{"formula": "Sn10Ir4Pr5", "sg": "#127", "xc": "r²SCAN", "Pr 5d partial density of states at the Fermi level per eV per Pr atom": 0.57, "Ir 5d partial density of states at the Fermi level per eV per Ir atom": 0.44, "Sn 5s partial density of states at the Fermi level per eV per Sn atom": 0.034, "Sn 5p partial density of states at the Fermi level per eV per Sn atom": 0.26}
{"formula": "InMg14Sc", "sg": "#123", "xc": "r²SCAN", "Sc 3d partial density of states at the Fermi level per eV per Sc atom": 2.21, "In 5s partial density of states at the Fermi level per eV per In atom": 0.12, "In 5p partial density of states at the Fermi level per eV per In atom": 0.48}
{"formula": "BiSc4P2", "sg": "#63", "xc": "r²SCAN", "Sc 3d partial density of states at the Fermi level per eV per Sc atom": 0.88, "Bi 6s partial density of states at the Fermi level per eV per Bi atom": 0.004, "Bi 6p partial density of states at the Fermi level per eV per Bi atom": 0.098, "P 3p partial density of states at the Fermi level per eV per P atom": 0.063}
{"formula": "TaTi2Sb", "sg": "#40", "xc": "r²SCAN", "Ti 3d partial density of states at the Fermi level per eV per Ti atom": 1.08, "Ta 5d partial density of states at the Fermi level per eV per Ta atom": 0.80, "Sb 5s partial density of states at the Fermi level per eV per Sb atom": 0.010, "Sb 5p partial density of states at the Fermi level per eV per Sb atom": 0.096}
{"formula": "CdNi4P3", "sg": "#44", "xc": "r²SCAN", "Ni 3d partial density of states at the Fermi level per eV per Ni atom": 0.45, "Cd 4d partial density of states at the Fermi level per eV per Cd atom": 0.017, "P 3p partial density of states at the Fermi level per eV per P atom": 0.34}
{"formula": "In3Rh2Ba2", "sg": "#12", "xc": "r²SCAN", "Ba 5d partial density of states at the Fermi level per eV per Ba atom": 0.36, "Rh 4d partial density of states at the Fermi level per eV per Rh atom": 0.35, "In 5s partial density of states at the Fermi level per eV per In atom": 0.037, "In 5p partial density of states at the Fermi level per eV per In atom": 0.37}
{"formula": "CrMoB", "sg": "#51", "xc": "r²SCAN", "Mo 4d partial density of states at the Fermi level per eV per Mo atom": 0.35, "Cr 3d partial density of states at the Fermi level per eV per Cr atom": 0.86, "B 2p partial density of states at the Fermi level per eV per B atom": 0.069}
{"formula": "RhYLaGe", "sg": "#38", "xc": "r²SCAN", "La 5d partial density of states at the Fermi level per eV per La atom": 0.73, "La 4f partial density of states at the Fermi level per eV per La atom": 0.077, "Y 4d partial density of states at the Fermi level per eV per Y atom": 0.75, "Rh 4d partial density of states at the Fermi level per eV per Rh atom": 0.33, "Ge 4s partial density of states at the Fermi level per eV per Ge atom": 0.010, "Ge 4p partial density of states at the Fermi level per eV per Ge atom": 0.25}
{"formula": "Pt3La2", "sg": "#71", "xc": "r²SCAN", "La 5d partial density of states at the Fermi level per eV per La atom": 0.64, "La 4f partial density of states at the Fermi level per eV per La atom": 0.069, "Pt 5d partial density of states at the Fermi level per eV per Pt atom": 0.19}
{"formula": "W3Sc2Si4", "sg": "#62", "xc": "r²SCAN", "Sc 3d partial density of states at the Fermi level per eV per Sc atom": 0.31, "W 5d partial density of states at the Fermi level per eV per W atom": 0.53, "Si 3p partial density of states at the Fermi level per eV per Si atom": 0.066}
{"formula": "WTaK2O6", "sg": "#225", "xc": "r2SCAN+U", "Ta 5d partial density of states at the Fermi level per eV per Ta atom": 0.34, "W 5d partial density of states at the Fermi level per eV per W atom": 0.71, "O 2p partial density of states at the Fermi level per eV per O atom": 0.043}
{"formula": "Zn7Mg12Sr2", "sg": "#174", "xc": "r²SCAN", "Sr 4d partial density of states at the Fermi level per eV per Sr atom": 0.80, "Zn 3d partial density of states at the Fermi level per eV per Zn atom": 0.004}
{"formula": "Cu3HfSi2", "sg": "#12", "xc": "r²SCAN", "Hf 5d partial density of states at the Fermi level per eV per Hf atom": 0.57, "Cu 3d partial density of states at the Fermi level per eV per Cu atom": 0.074, "Si 3p partial density of states at the Fermi level per eV per Si atom": 0.20}
{"formula": "AuCoZr2", "sg": "#123", "xc": "r²SCAN", "Zr 4d partial density of states at the Fermi level per eV per Zr atom": 1.17, "Co 3d partial density of states at the Fermi level per eV per Co atom": 0.27, "Au 5d partial density of states at the Fermi level per eV per Au atom": 0.15}
{"formula": "Cu6Pd12Zr", "sg": "#148", "xc": "r²SCAN", "Zr 4d partial density of states at the Fermi level per eV per Zr atom": 0.30, "Pd 4d partial density of states at the Fermi level per eV per Pd atom": 0.41, "Cu 3d partial density of states at the Fermi level per eV per Cu atom": 0.13}
{"formula": "Ni2AuGe4", "sg": "R-3m", "xc": "r²SCAN", "Ni 3d partial density of states at the Fermi level per eV per Ni atom": 0.36, "Au 5d partial density of states at the Fermi level per eV per Au atom": 0.12, "Ge 4s partial density of states at the Fermi level per eV per Ge atom": 0.074, "Ge 4p partial density of states at the Fermi level per eV per Ge atom": 0.24}
{"formula": "AgPtMg4", "sg": "#12", "xc": "r²SCAN", "Pt 5d partial density of states at the Fermi level per eV per Pt atom": 0.16, "Ag 4d partial density of states at the Fermi level per eV per Ag atom": 0.024}
{"formula": "Sc3Sb", "sg": "Pmmn", "xc": "r²SCAN", "Sc 3d partial density of states at the Fermi level per eV per Sc atom": 0.68, "Sb 5s partial density of states at the Fermi level per eV per Sb atom": 0.009, "Sb 5p partial density of states at the Fermi level per eV per Sb atom": 0.088}
{"formula": "In2La6NF", "sg": "#225", "xc": "r2SCAN+rVV10", "La 5d partial density of states at the Fermi level per eV per La atom": 0.74, "La 4f partial density of states at the Fermi level per eV per La atom": 0.12, "In 5s partial density of states at the Fermi level per eV per In atom": 0.009, "In 5p partial density of states at the Fermi level per eV per In atom": 0.13, "N 2p partial density of states at the Fermi level per eV per N atom": 0.050, "F 2p partial density of states at the Fermi level per eV per F atom": 0.020}
{"formula": "Au2RhZr", "sg": "#129", "xc": "r²SCAN", "Zr 4d partial density of states at the Fermi level per eV per Zr atom": 0.90, "Rh 4d partial density of states at the Fermi level per eV per Rh atom": 0.38, "Au 5d partial density of states at the Fermi level per eV per Au atom": 0.10}
{"formula": "FeMn13Si2O22", "sg": "#164", "xc": "r2SCAN+U", "Mn 3d partial density of states at the Fermi level per eV per Mn atom": 0.25, "Fe 3d partial density of states at the Fermi level per eV per Fe atom": 0.14, "Si 3p partial density of states at the Fermi level per eV per Si atom": 0.010, "O 2p partial density of states at the Fermi level per eV per O atom": 0.14}
{"formula": "V4ReRu", "sg": "P4/mmm", "xc": "r²SCAN", "V 3d partial density of states at the Fermi level per eV per V atom": 0.60, "Re 5d partial density of states at the Fermi level per eV per Re atom": 0.21, "Ru 4d partial density of states at the Fermi level per eV per Ru atom": 0.28}
{"formula": "Pd3AuSb", "sg": "C2/c", "xc": "r²SCAN", "Pd 4d partial density of states at the Fermi level per eV per Pd atom": 0.36, "Au 5d partial density of states at the Fermi level per eV per Au atom": 0.14, "Sb 5s partial density of states at the Fermi level per eV per Sb atom": 0.19, "Sb 5p partial density of states at the Fermi level per eV per Sb atom": 0.46}
{"formula": "ScRb2Se3", "sg": "#63", "xc": "r2SCAN+rVV10", "Sc 3d partial density of states at the Fermi level per eV per Sc atom": 0.076, "Se 4p partial density of states at the Fermi level per eV per Se atom": 0.13}
{"formula": "Co2Y2La", "sg": "#15", "xc": "r²SCAN", "La 5d partial density of states at the Fermi level per eV per La atom": 0.84, "La 4f partial density of states at the Fermi level per eV per La atom": 0.094, "Y 4d partial density of states at the Fermi level per eV per Y atom": 0.72, "Co 3d partial density of states at the Fermi level per eV per Co atom": 0.76}
{"formula": "CaNiSi2", "sg": "Cmcm", "xc": "r²SCAN", "Ca 3d partial density of states at the Fermi level per eV per Ca atom": 0.28, "Ni 3d partial density of states at the Fermi level per eV per Ni atom": 0.45, "Si 3p partial density of states at the Fermi level per eV per Si atom": 0.32}
{"formula": "Ga4InAu3La2", "sg": "#115", "xc": "r²SCAN", "La 5d partial density of states at the Fermi level per eV per La atom": 0.63, "La 4f partial density of states at the Fermi level per eV per La atom": 0.098, "Au 5d partial density of states at the Fermi level per eV per Au atom": 0.087, "In 5s partial density of states at the Fermi level per eV per In atom": 0.038, "In 5p partial density of states at the Fermi level per eV per In atom": 0.18, "Ga 4s partial density of states at the Fermi level per eV per Ga atom": 0.040}
{"formula": "RhNi12Co3", "sg": "#123", "xc": "r²SCAN", "Co 3d partial density of states at the Fermi level per eV per Co atom": 1.06, "Ni 3d partial density of states at the Fermi level per eV per Ni atom": 0.93, "Rh 4d partial density of states at the Fermi level per eV per Rh atom": 0.89}
{"formula": "RhFeZr2", "sg": "#123", "xc": "r²SCAN", "Zr 4d partial density of states at the Fermi level per eV per Zr atom": 0.60, "Fe 3d partial density of states at the Fermi level per eV per Fe atom": 0.46, "Rh 4d partial density of states at the Fermi level per eV per Rh atom": 0.39}
{"formula": "InCu", "sg": "#12", "xc": "r²SCAN", "Cu 3d partial density of states at the Fermi level per eV per Cu atom": 0.071, "In 5s partial density of states at the Fermi level per eV per In atom": 0.097, "In 5p partial density of states at the Fermi level per eV per In atom": 0.24}
{"formula": "LaMnAs2", "sg": "P4/nmm", "xc": "r²SCAN", "La 5d partial density of states at the Fermi level per eV per La atom": 0.37, "La 4f partial density of states at the Fermi level per eV per La atom": 0.077, "Mn 3d partial density of states at the Fermi level per eV per Mn atom": 0.54, "As 4s partial density of states at the Fermi level per eV per As atom": 0.016, "As 4p partial density of states at the Fermi level per eV per As atom": 0.17}
{"formula": "Pd2Nb", "sg": "#71", "xc": "r²SCAN", "Nb 4d partial density of states at the Fermi level per eV per Nb atom": 0.97, "Pd 4d partial density of states at the Fermi level per eV per Pd atom": 0.25}